First-principles data

We ran HSE06 on Ca3MgO12 (space group C2, #5) and found that its formation energy from the elements is -1.4 eV per atom.

We ran PBEsol on Y3AuAl3Ge2 (space group P-62m, #189) and found that its formation energy from the elements is -0.8 eV per atom.

When SrNa2SeS (space group C2/m, #12) is calculated with RPA@r2SCAN (remark: doubtful: it includes the strain energy of another functional's geometry), the formation energy from the elements is -1.8 eV per atom.

We ran HSE06 on Ca2Ti2SO5 (space group Fmm2) and found that its formation energy from the elements is -3.0 eV per atom.

We ran rVV10 on PtS2Cl2 (space group C2/m, #12) and found that its formation energy from the elements is -0.5 eV per atom.

When Sb4AsTe7 (space group P-3m1, #164) is calculated with r2SCAN-L (remark: doubtful: it includes the strain energy of another functional's geometry), the formation energy from the elements is 0.0 eV per atom.

When Sr2Pt4NiGe3 (space group P-4m2, #115) is calculated with LAK, the formation energy from the elements is -0.7 eV per atom.

We ran WC on MgZn3S2TeSe (space group Pm) and found that its formation energy from the elements is -0.8 eV per atom.

We ran PET-OMat-S (machine-learned potential) on TaNb4Si3 (space group I4/mcm, #140) and found that its formation energy from the elements is -0.6 eV per atom.

When MoNiB2 (space group Pnma, #62) is calculated with PBEsol, the formation energy from the elements is -0.4 eV per atom.

We ran PBEsol on Mg2HgZn2Se5 (space group I-4m2, #119) and found that its formation energy from the elements is -0.8 eV per atom.

We ran MACE-MPA-0 (machine-learned potential) on HfZr2SeSTe4 (space group Cm, #8) (remark: doubtful: it includes the strain energy of another functional's geometry) and found that its formation energy from the elements is -1.1 eV per atom.